wurtzite AlN (No. 186), nearest-neighbor Mg$_{\mathrm{Al}}$–Ti$_{\mathrm{Al}}$ pair, charge +1, spin 1/2, about Cs symmetry, nucleus: N with 4 Al at 1.89 to 1.90 Å, 2.9 Å from the atom with the most spin, mean of 2 alike by PBEsol on HSE06 geometries => ¹⁴N isotropic hyperfine coupling constant 1.47 MHz, ¹⁴N dipolar HFCC A$_{dip}$ (A∥ = A$_{iso}$ + 2A_dip) 3.08 MHz, quadrupolar coupling constant C$_{Q}$ for nitrogen-14 0.38 MHz, spin-up minus spin-down electron count in the atom's Voronoi cell 0.059 electrons